DFT results

compound, space group, system, method, result
Ba2SrTi3O9, No. 8, -, SevenNet-l3i5 (machine-learned potential), formation energy -3.11 eV/atom
Ca2PbCl6, No. 162, biaxially strained by -0.75% in the (0001) plane, TASK, computed smallest direct gap 5.746 eV
Mg2STe, No. 1, -, MS0, volume 27.8 Å³/atom
Sc2GaAlN4, No. 8, -, PET-OMAD-S+D3(BJ) (machine-learned potential), volume 9.9 Å³/atom